Task: estimate the r2SCAN+rVV10 result for Bi4 Sc5 Te1 (I4/m, no. 87).
Answer: stiffness coefficient c11 141 GPa, stiffness coefficient c12 36.6 GPa, stiffness coefficient c13 22.7 GPa, stiffness coefficient c33 156 GPa, stiffness coefficient c44 27.4 GPa and stiffness coefficient c66 41.2 GPa

Q: What does r²SCAN give for niobium dioxide (NbO₂) (P2₁/c, no. 14)?
A: The stiffness coefficient c11 is 355 GPa, the stiffness coefficient c12 is 195 GPa, the stiffness coefficient c13 is 170 GPa, the stiffness coefficient c22 is 308 GPa, the stiffness coefficient c23 is 166 GPa and the stiffness coefficient c33 is 351 GPa.